When the complex formed by a Lu atom occupying a Hf lattice site and an interstitial F atom in m-HfO2 (in the q = -2 charge state) is calculated with r2SCAN meta-GGA (remark: such values missed their lab check, which had only other elements), the defect-induced change in the 4f binding energy of one hafnium atom 2.8 Å from the center of the defect (initial-state model, relative to the perfect crystal) is -0.36 eV and the defect-induced change in the 4f binding energy of one hafnium atom 3.2 Å from the center of the defect (initial-state model, relative to the perfect crystal) is -0.28 eV.

We ran r2SCAN meta-GGA on the complex formed by a N atom occupying an O lattice site and a Ti atom occupying a Hf lattice site in zircon-type HfSiO4 (in the q = +1 charge state) (remark: such values missed their lab check, which had only other elements) and found that its defect-induced change in the 4f binding energy of one hafnium atom 2.8 Å from the center of the defect (initial-state model, relative to the perfect crystal) is 0.28 eV.

When the complex formed by an Al atom occupying a Zr lattice site and an Y atom occupying a Hf lattice site in ordered Hf0.5Zr0.5O2 (Pc) (defect with net charge -2 in the polar orthorhombic polymorph, (001) planes occupied alternately by hafnium and zirconium) is calculated with r2SCAN meta-GGA (remark: such values missed their lab check, which had only other elements), the defect-induced change in the 4f binding energy of one hafnium atom 3.6 Å from the center of the defect (initial-state model, relative to the perfect crystal) is -0.54 eV, the defect-induced change in the 4f binding energy of one hafnium atom 4.6 Å from the center of the defect (initial-state model, relative to the perfect crystal) is -0.29 eV and the defect-induced change in the 3d binding energy of one zirconium atom 4.6 Å from the center of the defect (initial-state model, relative to the perfect crystal) is -0.50 eV.